{"compound": "CH3Br adsorbed on Mo(321)", "method": "detailed balance with unit sticking on RPBE//rev-vdW-DF2", "remark": "the same calculation in rev-vdW-DF2 missed its lab check on binding energies", "lg(k_des/s⁻¹) at T = 200 °C": 11.1, "lg(k_des/s⁻¹) at T = 300 °C": 11.7, "lg(k_des/s⁻¹) at T = 400 °C": 12.1}